First-principles data

cubic BePtSc2 (Fm-3m) | r2SCAN meta-GGA | density: 7.20 g/cm³ | energy above competing phases: 129 meV/atom | cohesive energy: 5.08 eV/atom | states at Fermi level: 0.48 per eV per atom